monoclinic indium monoselenide in C2/m / HSE06+D3(BJ) / computed E$_{g}$^dir: 1.746 eV; vs experimental value: InSe (rhombohedral, R3m): smallest direct gap = 1.35 eV
Hf2PtNiGe2 in P-4m2, +1% biaxial strain in the (001) plane / PW91 / computed E$_{g}$^dir: 0.632 eV
GeSb$_{2}$Se$_{2}$Te$_{2}$, nanosheet / PBE0@PBE / computed E$_{g}$^dir: 0.999 eV
antifluorite dimagnesium carbide / AM05 / computed E$_{g}$^dir: 1.479 eV
InAlN2 in Pna21 / DFT (PBE) / computed E$_{g}$^dir: 1.520 eV; vs experimental value: Al0.5In0.5N (alloy, wurtzite, P63mc): optical gap = 2.56 eV (film, sputtered on sapphire, degenerate n-type 10^20-10^21 cm-3, Burstein-Moss shifted)
Ca$_{2}$SnTeO$_{6}$ in C2/m, fixed Ca$_{2}$TiTeO$_{6}$ cell / DFT (PBEsol) / computed E$_{g}$^dir: 2.142 eV
BaNCSCl in P2$_{1}$/m, [010] axis strained uniaxially by +1.5% / DFT (PBEsol) / computed E$_{g}$^dir: 4.134 eV
Y$_{2}$Al$_{5}$BN$_{8}$ in P3m1 / vdW-DF-C09 / computed E$_{g}$^dir: 2.260 eV
GeSi$_{2}$O$_{6}$ in C222 / RPBE / computed E$_{g}$^dir: 4.781 eV
K2TaNbO6 in P4/mmm / DFT (PBEsol) / computed E$_{g}$^dir: 1.943 eV
Li$_{2}$HfWO$_{6}$ in C2, [001] axis strained uniaxially by -1.6% / HSE06@PBE / computed E$_{g}$^dir: 5.261 eV
diamond (carbon), [001] axis strained uniaxially by -2% / GW (G0W0@PBEsol) / computed E$_{g}$^dir: 6.941 eV; vs experimental value: unstrained C (diamond, Fd-3m): smallest direct gap = 7.3 eV (Γ25'v to Γ15c)